[optB88-vdW//r²SCAN+rVV10] bare Cu(111) slab, reaction [C2H5O]* + Hf(MeCp)2Me(OMe) → Me* + [C2H5O]Hf(MeCp)2(OMe) (Hf(MeCp)2Me(OMe) = methoxo(methyl)bis(methylcyclopentadienyl)hafnium) at a full inhibitor layer of ethanol (bound by EtOH → C2H5O* + ½ H2; 4.7 per nm²), simulation cell cross-section 1.48 nm² (remark: not checked against measurements): ΔE, separated reactants → adsorbed products = -1.38 eV
[ωB97X-D3(BJ)] reactant complex of the gas-phase reaction Hf(CH3O)3Cp + Si(NH2)4 → Hf(NHSi(NH2)3)(CH3O)3 + CpH, singlet; second reactant: a molecular model of an amino group; surface modeled: silicon nitride: r(H–C) for the bond made in the reaction = 2.74 Å, Mayer bond order of the new H–C bond made by the reaction = 0.00
[r²SCAN] alpha-quartz silica, Vac(O)-S(O) pair, total magnetic moment 1 μB for q = -1 and 0 μB for q = -2, metastable configuration at q = -2 (remark: the same atoms are lower as another defect; one charge would lose its carrier to a band; such barriers missed their lab check, and real ones can be far lower): height of the crossing point above the initial-state minimum in the configuration coordinate diagram, electron capture at q = -1 = 0.77 eV
[HSE06 ΔSCF on r²SCAN+rVV10 geometries] clean amorphous InGaZnO4 surface, surface O atom (bonded to Ga, and to Mo of the adsorbate; 0.2 Å below the adsorbate-free surface's top heavy atom) beside intact adsorbed MoF6, adsorption density 0.86 nm⁻² (remark: its lab check passed, but had no case like this; one small patch, and a learned potential made the glass; partly dissociated, with a bond stretched by over 18%; a bond of the surface opens; less sure, as electrons probably drifted into a level that the hole pulls down): BE(O 1s) relative to E_vac of the surface prior to adsorption (single-line experimental calibration) = 538.29 eV, ΔEB(O 1s) relative to the substrate line = 2.24 eV
[harmonic transition-state theory on r²SCAN+rVV10//rev-vdW-DF2] reaction Ru(CH3)Cp(CO)2* + H* → RuCp(CO)2* + CH4* on Ru(0001) (remark: the same calculation in rev-vdW-DF2 missed its lab check on barriers; the path may rise further; only an estimate, as no saddle converged): log10 of the forward rate constant in s⁻¹ at 200 °C, per site at unit coverages = -1.2, log10 of the forward rate constant in s⁻¹ at 300 °C, per site at unit coverages = 1.4, log10 of the forward rate constant in s⁻¹ at 400 °C, per site at unit coverages = 3.2, log10 kb (s⁻¹ per site, unit coverages) at 300 °C = -7.3
[r²SCAN on r²SCAN+rVV10 geometries] Si(100)-(2×1):H with H–Si–Si–H dimers, N atom (in C12H30HfN3; bonded to 2 C and Hf; one of 3 alike) of the adsorbed product of the step Si-H* + Hf(NEt2)4 → Si-Hf(NEt2)3* + HNEt2, adsorption density 0.85 nm⁻² (remark: the product may have lower forms): N Bader charge (ground state) = -1.31 e, final-state Bader charge of N, including the core-hole charge = -1.21 e, number of electrons gained by the adsorbate on core-hole formation from Bader analysis, which overestimates the charge transfer = 0.21
[DD-r²SCAN] C (Fd-3m), B on C's site next to N on C's site, in its lowest form at each charge: ε(0/1-) − Ev = 4.85 eV, pressure derivative of the (0/-1) level position above the valence-band maximum = 13 meV/GPa, linear pressure coefficient of E_CBM − ε(0/-1) = -7 meV/GPa
[r²SCAN-D4//ωB97X-D3(BJ)] Rh⁻ + I channel of DEA to gaseous RhI (remark: not checked against measurements; includes a large, rough spin-orbit shift; an atom's spin-orbit lowering may be too small): thermodynamic threshold energy at 0 K = 1.67 eV
[r²SCAN] amorphous In-Ga-Zn oxide (In:Ga:Zn = 2:3:1), 12 O atoms (those within 4 Å of the defect) at an O vacancy (charge +2; the missing O was bonded to 1 In and 2 Ga; nearest metals In at 2.2 Å, Ga at 2.2 Å, Ga at 2.3 Å, In at 3.4 Å and Zn at 3.4 Å) (remark: not checked against measurements; a learned potential made the glass; without the cell's charged background, about 0.2 eV higher per unit of positive charge): average initial-state O 1s BE shift vs. the same atoms in the defect-free cell = 0.34 eV
[r²SCAN on r²SCAN+rVV10 geometries] β-Ga2O3(-201) slab in vacuum (6 cation layers, bulk space group C2/m), 12.2 × 3.0 × 5.8 Å cell setting, 2×1 lateral supercell, uptake of 2 NH3 per 45 Å² of each surface (remark: not checked against measurements): specific surface energy (mean of both faces, relative to the crystal and free NH3 at 0 K) = 0.2 J/m^2, energy relative to the bulk β (C2/m) phase and free NH3 at 0 K = 52.6 meV per cation, adsorption energy per NH3 relative to the bare film (negative if favorable) = -1.196 eV
[transition-state theory on optB88-vdW//r²SCAN+rVV10] amorphous HfO2 surface bearing 6.7 OH groups per nm², (cyclopentadienyl)tris(dimethylamido)hafnium adsorbed on a full inhibitor layer of butanoic acid (bound by nPrCOOH + OH* → C4H7O2* + H2O; 5.0 per nm²), simulation cell cross-section 1.19 nm² (remark: not checked against measurements; one patch of a glass that a learned potential made; with estimated vibrations): activation energy for molecular desorption from the Arrhenius equation at 250 °C = 0.95 eV, log10 of the rate coefficient for molecular desorption in s⁻¹ at 150 °C = 7.7, log10 of the rate coefficient for molecular desorption in s⁻¹ at 250 °C = 9.9, log10 of the rate coefficient for molecular desorption in s⁻¹ at 350 °C = 11.4
[ωB97M-V//PBE0-D3(BJ)] gas-phase reaction SeHEt → SeH + Et: bond dissociation enthalpy at 298 K = 256.0 kJ/mol, reaction Gibbs energy, ΔrG, at T = 298 K and p = 1 bar = 210 kJ/mol, reaction Gibbs energy, ΔrG, at T = 500 K and p = 1 bar = 178 kJ/mol, reaction Gibbs energy, ΔrG, at T = 700 K and p = 1 bar = 146 kJ/mol
[PBEsol + Landauer transport] substitutional Si on Ti sites at the (113) twin boundary in C54 TiSi2, 2.79 solute atoms nm⁻², cell setting with a shortest and c longest (remark: the same calculation in r2SCAN missed its lab check on pure metals' clean boundaries; may not be converged): ΔγGB (specific resistance change from the clean GB) = 0.63 fΩ m², area-specific resistance = 2.29 fΩ m², mean electron reflection probability = 57.9 %, ballistic Landauer conductance per unit area = 0.2526 ×10¹⁵ S/m²
[HSE06 on r²SCAN+rVV10 geometries] a free-standing (111) film of 3 cation layers cut from polar orthorhombic (Pca21) ZrO2, polar axis c, 1×2 cell, with 1 × (O²⁻ added on the positive face and O²⁻ taken off on the negative face) per 92 Å² cell (remark: not checked against measurements): specific surface energy (mean of both faces) = 1.2 J/m^2, total energy relative to the bulk m-phase (P21/c) = 618.9 meV per cation, E_rel of the parent crystal (reference: bulk monoclinic P21/c) = 62.7 meV per cation, reaction energy per pair of charges placed on the surfaces, relative to the clean slab (negative if favourable) = -0.260 eV, vacuum level difference between the polar faces (positive minus negative) = 0.15 eV, change in ionization potential relative to the bare film (from the bulk VBM, averaged over both surfaces) = -0.14 eV
[r²SCAN-D4//ωB97X-D3(BJ)] reaction SnFBr2(g) → SnFBr(g) + Br(g) (remark: not checked against measurements): bond dissociation energy at 0 K = 1.50 eV
[HSE06 (partly with r²SCAN force constants) + T-matrix and Boltzmann transport] zinc-blende indium arsenide, Ta(In) center, defects of charge +2 at 1 × 10²⁰ cm⁻³, no scattering by free electrons or holes (remark: the same calculation in r2SCAN missed its lab check on dopants that give free carriers; the defect's scattering is probably a little low; the change in the bonds probably reaches beyond the atoms calculated; from a small supercell, whose images affect the defect strongly): defect contribution to the mean phonon scattering rate at 0.5 THz = 0.16 ns⁻¹, defect contribution to the mean phonon scattering rate at 1 THz = 6.3 ns⁻¹, defect contribution to the mean phonon scattering rate at 1.5 THz = 46 ns⁻¹, defect contribution to the mean phonon scattering rate at 2 THz = 61 ns⁻¹
[HSE06] alpha-alumina (R-3c, No. 167), Vac(O)-Si(Al) pair, 0 charge state, S = 1/2, symmetry close to C1 (remark: this charge is never the stable one): total net spin on aluminum atoms = 0.42 electrons, total net spin on oxygen atoms = 0.33 electrons, total net spin on silicon atoms = 0.25 electrons
[RPBE//r²SCAN+rVV10] (100)-oriented HfF4 surface, reaction Hf* + 4 F* + CF3COOH(g) → Hf vacancy + HfF3(CF3COO)(g) + HF(g) at a top Hf atom (originally bonded to 6 F), 1.52 nm^2 surface supercell (remark: r2SCAN+rVV10 missed its lab check on which materials etch): energy change of the overall reaction per etched atom = 1.25 eV
[r²SCAN+rVV10] Pbcn-phase Hf0.5Zr0.5O2 supercell with substitutional doping of 3.12 Ta per 100 cations and 1.56 N per 100 anions, zero stress, one Zr16Hf15TaO63N special quasirandom structure (SQS) (remark: not checked against measurements): minimum pseudocubic lattice parameter = 4.949 Å, middle pseudocubic lattice parameter = 5.199 Å, longest edge of the pseudocubic cell = 5.689 Å
[binary-encounter-Bethe (BEB) theory on Hartree-Fock orbitals with an ωB97M-V threshold] gaseous ScCl2Br, name: bromodichloroscandium (remark: not checked against measurements; Hartree-Fock's electronic state may differ from DFT's): Maxwell-averaged electron ionisation rate coefficient ⟨σv⟩ at Te = 2 eV = 2.4e-16 m³/s, Maxwell-averaged electron ionisation rate coefficient ⟨σv⟩ at Te = 3 eV = 2.4e-15 m³/s, Maxwell-averaged electron ionisation rate coefficient ⟨σv⟩ at Te = 5 eV = 1.8e-14 m³/s, Maxwell-averaged electron ionisation rate coefficient ⟨σv⟩ at Te = 10 eV = 9.5e-14 m³/s
[RPBE//rev-vdW-DF2] the reaction 2 TiI4(g) + SiCl4(g) + 4 H2(g) → TiSi(s) + TiCl4(g) + 8 HI(g) (remark: this method missed its lab check, putting depositions too far uphill): electronic contribution to the reaction energy = 5.33 eV, free energy change of the reaction at 200 °C, 1 bar of each gas = 3.62 eV, free energy change of the reaction at 300 °C, 1 bar of each gas = 3.31 eV, free energy change of the reaction at 400 °C, 1 bar of each gas = 3.01 eV
[r²SCAN+rVV10] bare Mo(110) slab, reaction [C5H7O2]* + Mo(NtBu)2(NMe2)2 → NMe2* + [C5H7O2]Mo(NtBu)2(NMe2)* (Mo(NtBu)2(NMe2)2 = bis(tert-butylimido)bis(dimethylamido)molybdenum) at a full inhibitor layer of acetylacetone (enol) (bound by Hacac → C5H7O2* + ½ H2; 3.3 per nm²), less one molecule per cell,, simulation cell cross-section 1.54 nm² (remark: not checked against measurements): ΔE, separated reactants → adsorbed products = -0.01 eV
[ωB97M-V//PBE0-D3(BJ)] gas-phase reaction AlHF2 → AlHF + F (remark: not checked against measurements): bond dissociation enthalpy at 298 K = 659.8 kJ/mol, reaction Gibbs energy, ΔrG, at T = 298 K and p = 1 bar = 618 kJ/mol, reaction Gibbs energy, ΔrG, at T = 500 K and p = 1 bar = 589 kJ/mol, reaction Gibbs energy, ΔrG, at T = 700 K and p = 1 bar = 561 kJ/mol
[RPBE] the Σ51 (117)[1-10] symmetric tilt grain boundary in rock-salt TiC (remark: not checked against measurements): grain boundary energy = 1.715 J/m^2
[CCSD(T)//ωB97X-D3(BJ)] gas-phase dissociative ionization e⁻ + Si(nPr)(OMe) → Si(OMe) + nPr⁺ (rearranged) + 2 e⁻ (remark: not checked against measurements): thermodynamic threshold energy at 0 K = 10.27 eV
[ωB97X-D3(BJ)] gaseous Ru(CO)5, name: pentacarbonylruthenium: net atomic charge of ruthenium in the Hirshfeld scheme = 0.19 e, lowest sum of C and O Hirshfeld charges within one carbonyl ligand = -0.07 e, max. signed Hirshfeld charge on one CO ligand = 0.01 e
[HSE06] an O vacancy near the interface of Al2O3 on 4H-SiC(0001), 0.8 Å into the amorphous Al2O3 from interface 1, the Si face, (0001), of 4H-SiC against Al2O3, at a site bonded to 1 Al + 1 Si (remark: one site in one model): net spin magnetic moment in charge state +1 = 1 Bohr magnetons, min. Si-Al distance across vacancy (charge state +1) = 3.48 Å, peak single-atom spin from Hirshfeld population analysis, on Si, in the +1 charge state = 0.49 Bohr magnetons
[ωB97X-D3(BJ)] gaseous GaMe(hfac)⁺, singlet, cation of: (hexafluoroacetylacetonato)(methyl)gallium: net atomic charge of gallium in the Hirshfeld scheme = 0.80 e, sum of Hirshfeld atomic charges over the CH3 ligand = 0.08 e, Hirshfeld charge on the hexafluoroacetylacetonato ligand = 0.13 e
[r²SCAN+rVV10//rev-vdW-DF2] the reaction N2H4* + F* → NH2NH* + HF* on Ir(111) (remark: the same calculation in rev-vdW-DF2 missed its lab check; a lower minimum lies just before the saddle): ETS − EIS, with the reactants adsorbed separately as the initial state = 0.09 eV
[HSE06] an O vacancy near the interface of nitrided SiO2 on the polar faces of 4H-SiC, 3.9 Å into the amorphous SiO2 from interface 1, the Si face, (0001), of 4H-SiC against nitrided SiO2, at a site bonded to 2 Si (remark: one site in one model; a metastable level; not converged with the cell's size; this method missed its lab check): Et − Ev (+2/+1), 4H-SiC = 0.98 eV, +2/+1 defect level measured down from the conduction-band bottom of 4H-SiC = 2.16 eV, +2/+1 trap level above the valence band edge of amorphous SiO2 = 3.50 eV, trap depth below the conduction band of amorphous SiO2, +2/+1 transition = 3.97 eV
[r²SCAN ΔSCF on r²SCAN+rVV10 geometries] Al(111) (clean surface), C atom (bonded to 2 H, O and C) of intact adsorbed EtOH, adsorption density 0.91 nm⁻² (remark: not checked against measurements; the hole is probably overscreened in this small cell): core-level C 1s binding-energy shift (relative to C bonded to 2 H, O and C in gaseous EtOH, after adding the adsorbate-free surface's work function) = -0.86 eV, final-state (screening) part of the C 1s shift (relative to C bonded to 2 H, O and C in gaseous EtOH, after adding the adsorbate-free surface's work function) = -2.49 eV
[LDA] rutile TiO2 with 2 Dy for Ti and 1 O vacancy in 8 formula units, lowest arrangement found, stress-free, space group Imm2 (remark: not checked against measurements; 4f levels left out): calculated energy gap = 2.5 eV